[DFT-HSE06] t-zirconium oxide, interstitial copper: shortest Cu–O bond length, q = +3 = 1.92 angstrom, shortest Cu–O bond length, q = +2 = 1.94 angstrom, shortest Cu–O bond length, q = +1 = 2.07 angstrom, shortest Cu–O bond length, q = -1 = 2.02 angstrom
[DD-RSH-CAM] cubic yttrium(III) oxide, interstitial copper: shortest Cu–O bond length, q = +3 = 1.97 angstrom, shortest Cu–O bond length, q = +2 = 2.06 angstrom, shortest Cu–O bond length, q = +1 = 1.92 angstrom